Simulation summary

## Rb4B9S9 in P-1, #2
r²SCAN results
4p orbital population per Rb atom (occupied states): 6.0
occupied Rb 4p band centre relative to the VBM: -10.26 eV
2p orbital population per B atom (occupied states): 2.4
3p orbital population per S atom (occupied states): 4.5
occupied S 3p band centre relative to the VBM: -2.23 eV